Simulation summary

r²SCAN+rVV10 predicts that non-crystalline Hf0.8Al0.2O1.9 (remark: a learned potential made the glass) has an isochoric specific heat capacity from harmonic phonons at 100 K of 0.120 J/g·K, an isochoric specific heat capacity from harmonic phonons at 150 K of 0.181 J/g·K, an isochoric specific heat capacity from harmonic phonons at 200 K of 0.232 J/g·K, an isochoric specific heat capacity from harmonic phonons at 250 K of 0.270 J/g·K, an isochoric specific heat capacity from harmonic phonons at 300 K of 0.299 J/g·K and an isochoric specific heat capacity from harmonic phonons at 400 K of 0.337 J/g·K.
r²SCAN+rVV10 gives non-crystalline TiO2-Ta2O5-TeO2 (28.4 mol% TeO2 and 13.6 mol% Ta2O5, balance TiO2) (remark: a learned potential made the glass) an isochoric specific heat capacity from harmonic phonons at 500 K of 0.513 J/g·K and an isochoric specific heat capacity from harmonic phonons at 600 K of 0.532 J/g·K.
r²SCAN+rVV10 predicts that non-crystalline ZrO2-HfO2-BaO (38 mol% HfO2 and 8 mol% BaO, balance ZrO2) (remark: a learned potential made the glass) has an isochoric specific heat capacity from harmonic phonons at 100 K of 0.146 J/g·K, an isochoric specific heat capacity from harmonic phonons at 150 K of 0.220 J/g·K, an isochoric specific heat capacity from harmonic phonons at 200 K of 0.278 J/g·K, an isochoric specific heat capacity from harmonic phonons at 250 K of 0.321 J/g·K, an isochoric specific heat capacity from harmonic phonons at 300 K of 0.352 J/g·K and an isochoric specific heat capacity from harmonic phonons at 400 K of 0.390 J/g·K.
r²SCAN+rVV10 predicts that non-crystalline ZnO-Ga2O3-SnO2-In2O3 (16.1 mol% SnO2, 8.6 mol% Ga2O3 and 6.3 mol% In2O3, balance ZnO) (remark: a learned potential made the glass) has an isochoric specific heat capacity from harmonic phonons at 100 K of 0.205 J/g·K, an isochoric specific heat capacity from harmonic phonons at 150 K of 0.295 J/g·K, an isochoric specific heat capacity from harmonic phonons at 200 K of 0.364 J/g·K, an isochoric specific heat capacity from harmonic phonons at 250 K of 0.414 J/g·K, an isochoric specific heat capacity from harmonic phonons at 300 K of 0.449 J/g·K and an isochoric specific heat capacity from harmonic phonons at 400 K of 0.494 J/g·K.
r²SCAN+rVV10 gives amorphous Hf78Sc22 oxide (remark: a learned potential made the glass) an isochoric specific heat capacity from harmonic phonons at 500 K of 0.360 J/g·K and an isochoric specific heat capacity from harmonic phonons at 600 K of 0.372 J/g·K.
r²SCAN+rVV10 gives amorphous Ti69Nb19Hf12 oxide (remark: a learned potential made the glass) an isochoric specific heat capacity from harmonic phonons at 500 K of 0.642 J/g·K and an isochoric specific heat capacity from harmonic phonons at 600 K of 0.667 J/g·K.
r²SCAN+rVV10 gives non-crystalline B26C65N9 (mass density 2.812 g cm⁻³) (remark: a learned potential made the glass) an isochoric specific heat capacity from harmonic phonons at 100 K of 0.102 J/g·K, an isochoric specific heat capacity from harmonic phonons at 150 K of 0.250 J/g·K, an isochoric specific heat capacity from harmonic phonons at 200 K of 0.429 J/g·K, an isochoric specific heat capacity from harmonic phonons at 250 K of 0.615 J/g·K, an isochoric specific heat capacity from harmonic phonons at 300 K of 0.793 J/g·K and an isochoric specific heat capacity from harmonic phonons at 400 K of 1.10 J/g·K.
r²SCAN+rVV10 gives amorphous Ga29Sn28In22Zn21 oxide (remark: a learned potential made the glass) an isochoric specific heat capacity from harmonic phonons at 500 K of 0.485 J/g·K and an isochoric specific heat capacity from harmonic phonons at 600 K of 0.500 J/g·K.
r²SCAN+rVV10 predicts that non-crystalline Hf0.7Sc0.18Al0.12OxNy (N/(N+O) = 0.5) (remark: a learned potential made the glass) has an isochoric specific heat capacity from harmonic phonons at 500 K of 0.345 J/g·K and an isochoric specific heat capacity from harmonic phonons at 600 K of 0.358 J/g·K.
r²SCAN+rVV10 gives non-crystalline In0.43Zn0.39Sn0.18O1.395 (remark: a learned potential made the glass) an isochoric specific heat capacity from harmonic phonons at 100 K of 0.183 J/g·K, an isochoric specific heat capacity from harmonic phonons at 150 K of 0.264 J/g·K, an isochoric specific heat capacity from harmonic phonons at 200 K of 0.324 J/g·K, an isochoric specific heat capacity from harmonic phonons at 250 K of 0.368 J/g·K, an isochoric specific heat capacity from harmonic phonons at 300 K of 0.399 J/g·K and an isochoric specific heat capacity from harmonic phonons at 400 K of 0.438 J/g·K.
r²SCAN+rVV10 gives non-crystalline Ge16P6Se67Si11 (remark: a learned potential made the glass) an isochoric specific heat capacity from harmonic phonons at 100 K of 0.221 J/g·K, an isochoric specific heat capacity from harmonic phonons at 150 K of 0.272 J/g·K, an isochoric specific heat capacity from harmonic phonons at 200 K of 0.301 J/g·K, an isochoric specific heat capacity from harmonic phonons at 250 K of 0.318 J/g·K, an isochoric specific heat capacity from harmonic phonons at 300 K of 0.329 J/g·K and an isochoric specific heat capacity from harmonic phonons at 400 K of 0.341 J/g·K.
DFT (r2SCAN) gives a-Ni0.75B0.25 (remark: a learned potential made the glass) an isochoric specific heat capacity from harmonic phonons at 500 K of 0.498 J/g·K and an isochoric specific heat capacity from harmonic phonons at 600 K of 0.508 J/g·K.
r²SCAN+rVV10 predicts that amorphous Si71Ge15Al14 oxide (remark: a learned potential made the glass) has an isochoric specific heat capacity from harmonic phonons at 500 K of 0.887 J/g·K and an isochoric specific heat capacity from harmonic phonons at 600 K of 0.942 J/g·K.
r²SCAN+rVV10 gives non-crystalline Si0.7Y0.3OxNy (N/(N+O) = 0.31) (remark: a learned potential made the glass) an isochoric specific heat capacity from harmonic phonons at 100 K of 0.206 J/g·K, an isochoric specific heat capacity from harmonic phonons at 150 K of 0.327 J/g·K, an isochoric specific heat capacity from harmonic phonons at 200 K of 0.428 J/g·K, an isochoric specific heat capacity from harmonic phonons at 250 K of 0.511 J/g·K, an isochoric specific heat capacity from harmonic phonons at 300 K of 0.579 J/g·K and an isochoric specific heat capacity from harmonic phonons at 400 K of 0.679 J/g·K.
r²SCAN+rVV10 predicts that amorphous Zn58Ga24Mg18 oxide (remark: a learned potential made the glass) has an isochoric specific heat capacity from harmonic phonons at 100 K of 0.237 J/g·K, an isochoric specific heat capacity from harmonic phonons at 150 K of 0.346 J/g·K, an isochoric specific heat capacity from harmonic phonons at 200 K of 0.430 J/g·K, an isochoric specific heat capacity from harmonic phonons at 250 K of 0.491 J/g·K, an isochoric specific heat capacity from harmonic phonons at 300 K of 0.536 J/g·K and an isochoric specific heat capacity from harmonic phonons at 400 K of 0.591 J/g·K.
r²SCAN+rVV10 predicts that amorphous Si60Al40 oxynitride with 11% N (remark: a learned potential made the glass) has an isochoric specific heat capacity from harmonic phonons at 500 K of 0.985 J/g·K and an isochoric specific heat capacity from harmonic phonons at 600 K of 1.05 J/g·K.